θ-CuGa<sub>2</sub> (P4/mmm, #123), +1.5% equibiaxial strain in (001) by LDA => lowest optical phonon frequency at Γ (imaginary shown as negative) 75.56 cm-1
lanthanum zinc tin carbide La<sub>6</sub>ZnSnC<sub>2</sub> (P4/mmm, #123) by SevenNet-l3i5 (machine-learned potential) => lowest optical phonon frequency at Γ (imaginary shown as negative) -104.3 cm-1
yttrium scandium indium nitride YScInN<sub>3</sub> (I4mm, #107) by PBE => lowest optical phonon frequency at Γ (imaginary shown as negative) 96.83 cm-1
barium calcium hafnium oxide BaCaHf<sub>2</sub>O<sub>6</sub> (P4/mmm, #123), using the BaPbHf<sub>2</sub>O<sub>6</sub> cell parameters by SevenNet-0 (machine-learned potential) => lowest optical phonon frequency at Γ (imaginary shown as negative) -125.2 cm-1
ordered MoTe<sub>1.5</sub>S<sub>0.5</sub>, free-standing 2D crystal by PBEsol => lowest optical phonon frequency at Γ (imaginary shown as negative) 87.99 cm-1
potassium bismuthate (Pm-3m, #221), using the KNbO<sub>3</sub> cell parameters by MACE-MPA-0 (machine-learned potential) => lowest optical phonon frequency at Γ (imaginary shown as negative) 79.17 cm-1
rock-salt magnesia, +2% equibiaxial strain in (001) by PBEsol => lowest optical phonon frequency at Γ (imaginary shown as negative) 330.6 cm-1, average electronic part of the relative permittivity 3.201, long-wavelength index of refraction (isotropic average) 1.789, n<sub>e</sub> − n<sub>o</sub> -0.022; vs experiment: unstrained MgO (cubic, Fm-3m): electronic permittivity 2.964; unstrained MgO (periclase, Fm-3m): refractive index 1.74 (visible light)
monoclinic nickel diphosphide, -0.8% equibiaxial strain in (100) by LDA => lowest optical phonon frequency at Γ (imaginary shown as negative) 86.09 cm-1
Mn<sub>2</sub>O<sub>7</sub>SiW (Cm, #8) by PET-OMat-S (machine-learned potential) => lowest optical phonon frequency at Γ (imaginary shown as negative) 77.57 cm-1
copper dialuminide (P-3m1, #164) by EAM (force field) (remark: doubtful: it relaxed to a cell whose proportions differ from the given one's by over 8%) => lowest optical phonon frequency at Γ (imaginary shown as negative) 104.1 cm-1
CaF2-type nickel disilicide, -3% strain applied along the [001] axis by PBEsol => lowest optical phonon frequency at Γ (imaginary shown as negative) 309.5 cm-1
ZnGeSi2N4 (I-4) by MACE-MPA-0 (machine-learned potential) => lowest optical phonon frequency at Γ (imaginary shown as negative) 118.2 cm-1
As<sub>2</sub>In<sub>5</sub>N<sub>3</sub> (I-4m2, #119) by PBEsol => lowest optical phonon frequency at Γ (imaginary shown as negative) 32.79 cm-1
C<sub>4</sub>Hf<sub>6</sub>SiV (P-6m2, #187) by PET-OMat-S (machine-learned potential) => lowest optical phonon frequency at Γ (imaginary shown as negative) 42.07 cm-1
zinc-blende gallium bismide (F-43m, #216), (110) in-plane biaxial strain of -3%, no out-of-plane cell relaxation by PET-MAD-S 1.6 (machine-learned potential) => lowest optical phonon frequency at Γ (imaginary shown as negative) 200.2 cm-1
In3AlGa2As6 (P31m) by PET-OMat-S (machine-learned potential) => lowest optical phonon frequency at Γ (imaginary shown as negative) 46.62 cm-1
rock-salt SiC (Fm-3m), +3.6% uniaxial strain along [111], other dimensions held by GFN1-xTB (tight binding) => lowest optical phonon frequency at Γ (imaginary shown as negative) 192.8 cm-1
Si3Ge7 (R3m) by PET-OMAD-S (machine-learned potential) => lowest optical phonon frequency at Γ (imaginary shown as negative) 45.96 cm-1
hexagonal gallium(III) nitride, +2.4% equibiaxial strain in (0001) by Stillinger-Weber (force field) => lowest optical phonon frequency at Γ (imaginary shown as negative) 170.0 cm-1
Ba4ScNbSe8 (C2/m) by PET-MAD-S 1.6 (machine-learned potential) => lowest optical phonon frequency at Γ (imaginary shown as negative) -93.80 cm-1
magnesium cadmium zinc oxide Mg<sub>2</sub>CdZnO<sub>4</sub> (P4mm, #99) by PBEsol => lowest optical phonon frequency at Γ (imaginary shown as negative) 92.64 cm-1
B2 W<sub>0.5</sub>Mo<sub>0.5</sub> (Pm-3m, #221), -3% strain applied along the [111] axis by PET-OMAD-S (machine-learned potential) => lowest optical phonon frequency at Γ (imaginary shown as negative) 180.7 cm-1
BiFeTa2O8 (Cm) by PET-OMat-S (machine-learned potential) => lowest optical phonon frequency at Γ (imaginary shown as negative) 53.28 cm-1
BiLiOS (P4/nmm, #129) by PBE+D3(BJ) => lowest optical phonon frequency at Γ (imaginary shown as negative) 67.38 cm-1